DFT results

r²SCAN+rVV10 gives the reaction Hf(OtBu)4 → C16H35HfO4* + H* (by C-H scission; Hf(OtBu)4 = tetrakis(tert-butoxo)hafnium) at a full inhibitor layer of acetylacetone (enol) (bound by Hacac → C5H7O2* + ½ H2; 2.5 per nm²) on pristine Ru(0001) (1.57 nm² cell) (remark: the inhibitors move aside, over an unknown barrier) a r‡(C–H) for the reacting atoms of 1.72 Å, a r‡(H–Ru) for the reacting atoms of 1.66 Å and a r‡(C–Ru) for the reacting atoms of 2.29 Å.

r²SCAN+rVV10 gives the reaction Hf(NMe2)4 → C8H23HfN4* + H* (by C-H scission; Hf(NMe2)4 = tetrakis(dimethylamido)hafnium) at a full inhibitor layer of pyridine (bound by pyridine → C5H4N* + ½ H2; 4.7 per nm²) on bare W(110) (1.48 nm² cell) (remark: the inhibitors move aside, over an unknown barrier) a r‡(C–H) for the reacting atoms of 1.66 Å, a r‡(H–W) for the reacting atoms of 2.64 Å and a r‡(C–W) for the reacting atoms of 2.69 Å.